Computed values

compound & system & method & remark & result \\
\hline
K atom dissolved interstitially in amorphous Ti$_{38}$B$_{25}$N$_{37}$ & optimized from starting points in the largest free-volume pockets, avg. over sites & r²SCAN & this method missed its lab check; a learned potential made the glass; other atoms move most in some hops; single hops understate the barrier to diffusion & barrier of the easiest single hop 2.59 eV; solution energy at the easiest hop's saddle (against bulk K) 5.18 eV \\
K atom dissolved interstitially in amorphous Ti$_{35}$Al$_{15}$N$_{50}$ & optimized from starting points in the largest free-volume pockets, avg. over sites & PBEsol on r2SCAN geometries & the same calculation in r2SCAN missed its lab check; a learned potential made the glass; single hops understate the barrier to diffusion & barrier of the easiest single hop 1.96 eV; solution energy at the easiest hop's saddle (against bulk K) 3.86 eV \\
an extra Zr atom in amorphous TiB2 & relaxed from the largest voids, mean over sites & r²SCAN & this method missed its lab check; a learned potential made the glass; single hops understate the barrier to diffusion & barrier of the easiest single hop 3.27 eV \\
Re atom dissolved interstitially in amorphous NbN & optimized from starting points in the largest free-volume pockets, avg. over sites & PBEsol on r2SCAN geometries & the same calculation in r2SCAN missed its lab check; a learned potential made the glass; other atoms move most in some hops; the glass settled further at some sites; some hops end in hardly any well; single hops understate the barrier to diffusion & barrier of the easiest single hop 1.89 eV; solution energy at the easiest hop's saddle (against bulk Re) 3.17 eV \\
Ni atom dissolved interstitially in amorphous Ni$_{50}$Ta$_{50}$ & optimized from starting points in the largest free-volume pockets, avg. over sites & r²SCAN & this method missed its lab check; a learned potential made the glass; other atoms move most in some hops; single hops understate the barrier to diffusion & barrier of the easiest single hop 1.37 eV \\
W atom dissolved interstitially in amorphous TiB$_2$ & optimized from starting points in the largest free-volume pockets, avg. over sites & r²SCAN & this method missed its lab check; a learned potential made the glass; the glass settled further at some sites; single hops understate the barrier to diffusion & barrier of the easiest single hop 2.57 eV \\